Simulation summary

Ba2BiPbS6 (space group P4/mmm) by LDA -> reflectance at 589 nm 23.96 %, refractive index at 589 nm 2.428, extinction coefficient at 589 nm 1.011, refractive index at 193 nm 1.371, extinction coefficient at 193 nm 1.461
LaPdPb2 (space group No. 63) by HSE06 -> volume 27.1 Å³/atom
Mn4C3O (space group R-3m) by PBEsol -> density of states within about 0.2 eV of the Fermi level 0.510 states/eV per atom, spin polarisation near the Fermi level -31.61 %, largest spin moment on one atom 2.228 μB
HfZrTiRuN4 (space group No. 10), under biaxial strain of +1.5% in the (001) plane by r2SCAN -> volume 10.9 Å³/atom
Ba2UZnO6 (space group No. 225) by HISS -> calculated band gap 4.51 eV
Y4Cu4Se3STe4 (space group No. 6) by HSE06 -> calculated smallest direct gap 2.017 eV, hole mass (harmonic mean over directions) 0.352 m_e
4Hc-TaSe2 (space group P63mc), -0.5% biaxial strain in the (0001) plane by rev-vdW-DF2 -> density of states within about 0.4 eV of the Fermi level 0.672 states/eV per atom, energy relative to the unstrained cell 0.687 meV/atom, mean in-plane stress, positive in tension -1.040 GPa
RuPdP (space group No. 216) by PBEsol -> formation energy -0.53 eV/atom
Y2NBi (space group No. 129), [100], [001] shear strain component = +4.5% by r2SCAN -> density of states within about 0.2 eV of the Fermi level 0.063 states/eV per atom, energy relative to the unstrained cell 3.424 meV/atom, shear stress 1.044 GPa
RbAlSe2O8 (space group No. 164), pressure: 8 GPa by r2SCAN -> calculated band gap 4.09 eV
C10H8Cl2CuI2N2 (space group No. 2) by r2SCAN+D3(BJ) -> calculated band gap 1.21 eV
Sr3As2 (space group P-3m1) by HSE06 -> mean electron effective mass 0.42 m_e